Computed values

PbTiS3 in Pm-3m, at 3 GPa by r²SCAN+rVV10 -> average DOS within approximately ±0.2 eV of the Fermi level 0.223 states/eV per atom
Ba3Al2Si2 in Immm, no. 71, -1.5% biaxial strain in the (100) plane by MS2 -> average DOS within approximately ±0.2 eV of the Fermi level 0.415 states/eV per atom